According to DFT-r2SCAN, GdRu4Sn4Sb2 in I-42m has a bulk modulus B_0 of 132 GPa.
According to DFT-r2SCAN, Ni3SiH in Pm-3m has a bulk modulus B_0 of 229 GPa.
At the DFT-r2SCAN level, ScNi4B in P6/mmm shows a bulk modulus B_0 of 189 GPa.
According to DFT-r2SCAN, Sc2Ni3Si5 in Ibam has a bulk modulus B_0 of 153 GPa.